Simulation summary

## hydroxylated monoclinic ZrO2 (-111) surface with a bridging OH density of 4.5 nm⁻², reaction [C4H9S]* + MoO2Cl2 → Cl* + [C4H9S]MoO2Cl at a full inhibitor layer of butanethiol (bound by BuSH + OH* → C4H9S* + H2O; 3.0 per nm²), less one molecule per cell,, 1.33 nm² cell, gas at 10 Pa
transition-state theory on HSE06-D3(BJ)//r2SCAN+rVV10 results
remark: not checked against measurements; no saddle was found; the products lie above the transition state; with estimated vibrations
log10 of the reaction probability per collision (400 °C): -0.2

## e + CuBr → Cu+ + Br- + e (ion-pair production, gas phase)
PBE0-D3(BJ)//ωB97X-D3(BJ) results
remark: not checked against measurements
thermochemical threshold energy at 0 K: 7.93 eV

## gaseous SnCl3I⁻, doublet, anion of: trichloroiodotin
ωB97X-D3(BJ) results
Hirshfeld charge on the Sn atom: 0.31 e
least positive Hirshfeld charge on one Cl atom: -0.35 e
most positive Hirshfeld charge on one Cl atom: -0.31 e
Hirshfeld charge on the I atom: -0.34 e
Hirshfeld spin population on the Sn atom: 0.34
lowest Hirshfeld spin population on one Cl atom: 0.07

## the reactant complex of the gas-phase reaction Si(OCH3)3(CH2CH2CH3) + SiH(OSiH3)3 → SiH(OCH3)2(CH2CH2CH3) + Si(OCH3)(OSiH3)3, singlet; second reactant: a molecular model of a hydride; surface modeled: silica
r2SCAN-D4//ωB97X-D3(BJ) results
remark: not checked against measurements
enthalpy at 298 K relative to the separated reactants: -32.3 kJ/mol

## (2×1)-reconstructed Si(001) slab with the remaining surface sites capped by Cl atoms, reaction SiCl4(g) → SiCl3* + Cl* (dissociative adsorption) at the two atoms of one dimer (bare Si and bare Si), 2.36 nm² cell
r2SCAN+rVV10 results
remark: its k-points omit Γ, so the gap may be too wide
highest occupied level of the slab (before the step, relative to vacuum): -6.06 eV
lowest unoccupied level of the slab (before the step, relative to vacuum): -4.90 eV

## the gas-phase dissociative ionization e⁻ + BCl(OMe) → BCl + OCH3⁺ (rearranged) + 2 e⁻
PBE0-D3(BJ)//ωB97X-D3(BJ) results
remark: not checked against measurements
thermochemical threshold energy at 0 K: 11.63 eV

## HCO* dissociation to CO* + H* at the (211) surface of iridium
harmonic transition-state theory on optB88-vdW//rev-vdW-DF2 results
remark: the same calculation in rev-vdW-DF2 missed its lab check on barriers; the saddle is mainly another motion than the bond's breaking
log10 of the forward rate constant in s⁻¹ (200 °C): 8.8
log10 of the forward rate constant in s⁻¹ (300 °C): 9.7
log10 of the forward rate constant in s⁻¹ (400 °C): 10.4
log10 of the backward rate constant in s⁻¹ (300 °C, per site at unit coverages): -1.5

## a shorted capacitor of polar (Pca21) Hf0.5Zr0.5O2 (001) between Si-ended MoSi2(001) electrodes, 8 cation planes thick, ordered alloy, tetragonal MoSi2 strained to fit the film, abrupt single-domain model, polarization counted from cubic fluorite, polarized from bottom to top, with one O vacancy in the outermost layer at the top interface, one per 53 Å², neutral cell
PBEsol with a finer k-mesh on r2SCAN+rVV10 geometries results
remark: not checked against measurements
vacancy formation energy (relative to O2 at 0 K, uncorrected): 4.30 eV

## polar orthorhombic (Pca21) ZrO2 with Cd on 9.38% of the cation sites and compensating vacancies on 4.69% of the O sites, stress-free, one quasi-random Zr29Cd3O61 cell, single domain, axis 1 the long one and 3 along the polarization as counted from fluorite
DFT (PBEsol) results
remark: not checked against measurements; the polar phase is strongly distorted
elastic constant C44: 57 GPa
elastic constant C55: 50 GPa
elastic constant C66: 65 GPa

## free pair of neutral magnesium and palladium atoms, lowest electronic state found, spin-unrestricted
scalar-relativistic r2SCAN results
net number of unpaired spins (0.2 Å apart): 2
net number of unpaired spins (0.25 Å apart): 2
net number of unpaired spins (0.3 Å apart): 2
net number of unpaired spins (0.35 Å apart): 2
net number of unpaired spins (0.4 Å apart): 2
net number of unpaired spins (0.45 Å apart): 2

## W_1/α-Al2O3(0001) (adatom on the bare support)
r2SCAN+rVV10 results
distance to the nearest O atom (at its lowest site): 2.04 Å
height above the clean surface's outermost atom (at its lowest site): 1.35 Å
Bader charge (at its lowest site): 0.42 e
magnitude of its Hirshfeld spin moment (at its lowest site): 2.29 μB

## the reaction Ti(CH3NCH2)(N(CH3)2)3* → Ti(N(CH3)2)3* + CH3NCH2* on Si-terminated C54-TiSi2(111)
harmonic transition-state theory on rev-vdW-DF2 results
remark: this method missed its lab check on barriers; the surface itself rearranges
log10 of the forward rate constant in s⁻¹ (200 °C): 2.1
log10 of the forward rate constant in s⁻¹ (300 °C): 3.9
log10 of the forward rate constant in s⁻¹ (400 °C): 5.3
log10 of the backward rate constant in s⁻¹ (300 °C, per site at unit coverages): -1.1

## the gas-phase reaction Pd(tfac)2 → Pd(tfac) + tfac, tfac: trifluoroacetylacetonato
a collision-limit estimate on r2SCAN-D4//PBE0-D3(BJ) results
remark: not checked against measurements
log10 of an upper bound on the high-pressure rate constant in s⁻¹ (200 °C): -18.8
log10 of an upper bound on the high-pressure rate constant in s⁻¹ (300 °C): -11.6
log10 of an upper bound on the high-pressure rate constant in s⁻¹ (400 °C): -6.6

## amorphous indium gallium zinc oxide with an atomic ratio of In:Ga:Zn = 1:3:6, Zn atom (bonded to 4 O; 3.70 Å from the defect) at an O vacancy (charge +2; the missing O was bonded to 1 Ga and 2 Zn; nearest metals Zn at 1.9 Å, Ga at 2.4 Å, Zn at 2.5 Å, Ga at 2.8 Å and Zn at 3.6 Å)
LAK on r2SCAN geometries results
remark: such values missed their lab check; a learned potential made the glass
quadrupole coupling C_Q of ⁶⁷Zn: 33.3 MHz

## gas-phase reaction Ti(OEt)4 + H2S → Ti(OEt)3(SH) + EtOH
transition-state theory on r2SCAN-D4//PBE0-D3(BJ) results
remark: not checked against measurements; the saddle lies below the separated products; the barrier from the reactants' complex may be much higher
log10 of the rate per molecule in s⁻¹ under 100 Pa of the co-reactant (200 °C): -0.1
log10 of the rate per molecule in s⁻¹ under 100 Pa of the co-reactant (300 °C): 0.2
log10 of the rate per molecule in s⁻¹ under 100 Pa of the co-reactant (400 °C): 0.4

## α-cristobalite SiO2(101) with 4.9 single silanols per nm², reaction O-MoCl4* + H2S → O-MoCl3(SH)* + HCl (co-reactant's ligand exchange; following O-H* + MoCl5 → O-MoCl4* + HCl; the grafted Mo is bonded to one O of the surface), 1.63 nm² cell
transition-state theory on HSE06-D3(BJ)//r2SCAN+rVV10 results
remark: r2SCAN+rVV10 missed its lab check on barriers; the products lie above the transition state
log10 of the rate constant of crossing the barrier in s⁻¹ (from the adsorbed state, 300 °C): 7.2
log10 of the rate constant of crossing the barrier in s⁻¹ (from the adsorbed state, 400 °C): 8.0

## OH-covered am-InGaZnO4 in a rearranged geometry, with 3.4 × 10¹⁴ OH/cm² replaced by F, 1.16 nm² cell
rev-vdW-DF2//r2SCAN+rVV10 results
remark: one patch of a glass that a learned potential made
shift of the vacuum level from the unmodified surface (against the potential deep in the slab): 0.93 eV

## gas-phase dissociative electron attachment e⁻ + GaMe2(OCH2CF3) → GaMe(OCH2CF3)⁻ + CH3
ωB97M-V//ωB97X-D3(BJ) results
remark: not checked against measurements
thermochemical threshold energy at 0 K: 1.37 eV

## tetragonal MoSi2 [I4/mmm], stacking fault in the (110) plane, with a shift of 1/4[1-11], under 2% compressive biaxial strain in the plane
r2SCAN meta-GGA results
remark: this method missed its lab check
fault energy: 403 mJ/m²

## monoclinic HfO2(-111) ALD starting surface with 2.3 terminal hydroxyls and 2.3 bridging hydroxyls (OH) per nm², reaction O-H* + RuCp2 → O-Ru(C5H5)* + CpH (first ligand exchange), 1.31 nm² cell
transition-state theory on ωB97M-V//r2SCAN+rVV10 results
remark: r2SCAN+rVV10 missed its lab check on barriers; the products lie above the transition state; the reference surface relaxed to a lower form
log10 of the rate constant of crossing the barrier in s⁻¹ (from the adsorbed state, 100 °C): -16.5
log10 of the rate constant of crossing the barrier in s⁻¹ (from the adsorbed state, 200 °C): -10.3
log10 of the rate constant of crossing the barrier in s⁻¹ (from the adsorbed state, 300 °C): -6.3
log10 of the rate constant of crossing the barrier in s⁻¹ (from the adsorbed state, 400 °C): -3.5

## bare Ru(0001), reaction PhNMe2 → C8H10N* + H* (by C-H scission; PhNMe2 = N,N-dimethylaniline), 1.01 nm² cell
r2SCAN+rVV10 results
C-H distance at the transition state (a bond that the reaction breaks): 1.44 Å
lower bound on the transition state's imaginary frequency: 930 cm-1
zero-point correction to the transition-state energy (relative to the separated reactants): -0.20 eV

## Si–C bond scission in SiF3-CH3, a molecular model of low-k organosilicate glass, via acidic hydrolysis with H3O⁺ in water, 3 further explicit waters, etchant at 1 mol/L, associative path
DLPNO-CCSD(T)/CBS//B3LYP-D4 plus ωB97M-V/SMD solvation results
remark: this method missed its lab check; probably too high, as the hydronium must stay beside the bond
Gibbs energy of the reactant complex relative to the separated reactants (25 °C): 38.8 kJ/mol
Gibbs energy of the first transition state relative to the separated reactants (Si-O forms and H transfer, 25 °C): 114.5 kJ/mol
Gibbs energy of the first intermediate relative to the separated reactants (adduct, 25 °C): 92.7 kJ/mol
Gibbs energy of the second transition state relative to the separated reactants (Si-O forms and H transfer, 25 °C): 133.2 kJ/mol
Gibbs energy of the second intermediate relative to the separated reactants (adduct, 25 °C): 108.1 kJ/mol
Gibbs energy of the third intermediate relative to the separated reactants (adduct, 25 °C): 69.7 kJ/mol

## gas-phase reaction Ti(NCO)(OMe)3 → Ti(OMe)3 + NCO
r2SCAN-D4//PBE0-D3(BJ) results
remark: not checked against measurements
bond dissociation enthalpy at 298 K: 438.7 kJ/mol

## rock salt ZnO with Mg on 25% of the cation sites, stress-free, one quasi-random Zn36Mg12O48 cell
HSE06 on r2SCAN+rVV10 geometries results
remark: not checked against measurements
highest filled level relative to the wurtzite phase's (aligned at the anions): 0.24 eV
lowest empty level relative to the wurtzite phase's (aligned at the anions): 0.52 eV

## gas-phase reaction of RhCl(PF3) with CH3CH2I giving the oxidative-addition product Rh(C2H5)ClI(PF3)
ωB97X-D3(BJ) results
Hirshfeld charge on the Rh in the product: 0.29 e

## capacitor stack at 0 V (film: wurtzite Ga0.67Sc0.33N (0001), both electrodes: N-terminated MoN (0001)), 8 cation planes thick, ordered alloy with zigzag chains of the rarer cation, NiAs-type MoN strained to fit the film, abrupt single-domain model, planes counted from the interface that the polarization points away from
r2SCAN+rVV10 results
remark: not checked against measurements; an electrode reconstructed
mean cation Bader charge in cation plane 7: 1.70 e
mean cation Bader charge in cation plane 8: 1.73 e

## gaseous GaH2F, name: fluorodihydridogallium
PBE0-D3(BJ)//ωB97X-D3(BJ) results
remark: not checked against measurements
adiabatic ionization energy (the cation is rearranged): 9.24 eV
adiabatic electron affinity: 0.53 eV
anion vertical detachment energy: 1.42 eV

## AlMe3 adsorbed on TiN(111), with a full layer of F in the places of the next N, coverage 1.08 per nm², intact
r2SCAN+rVV10 results
remark: not checked against measurements; an idealized termination
adsorption energy (against half a free Al2Me6 molecule): 0.02 eV

## one Ni atom on free-standing monolayer 1H-MoS2 with two neighbouring empty S columns, where it lands, in a periodic sheet of 77 atoms
r2SCAN+rVV10 results
highest filled level relative to the vacuum (on the atom's side): -5.76 eV
lowest empty level relative to the vacuum (on the atom's side): -5.08 eV

## Mo(110) with one threefold-site O atom per two top-layer Mo atoms (2×1 periodicity), C atom (in CO; bonded to O, and to 2 Mo of the surface) of reacted tricarbonyl(1,3-cyclohexadiene)ruthenium (split into C8H8O2Ru (on Mo and O) and CO (on Mo)), coverage 0.89 per nm²
PBEsol ΔSCF on r2SCAN+rVV10 geometries results
remark: not checked against measurements; other products may be lower
core-level C 1s binding-energy shift (relative to C bonded to O and Ru in gaseous Ru(chd)(CO)3, after adding the adsorbate-free surface's work function): -2.47 eV

## free pair of neutral manganese and tungsten atoms, lowest electronic state found, head-on collision, by centre-of-mass energy
scalar-relativistic Hartree-Fock results
remark: not checked against measurements; lacks spin-orbit coupling, which matters here
distance of closest approach (at 10 eV): 1.653 Å
distance of closest approach (at 30 eV): 1.330 Å
distance of closest approach (at 100 eV): 1.055 Å

## amorphous indium gallium zinc oxide with an atomic ratio of In:Ga:Zn = 5:1:3, O atom (bonded to 2 In and 1 Ga at 1.82 to 2.13 Å), defect-free, quenched sample 4
r2SCAN with semicore states results
remark: such values missed their lab check; a learned potential made the glass
quadrupole coupling C_Q of ¹⁷O: 5.49 MHz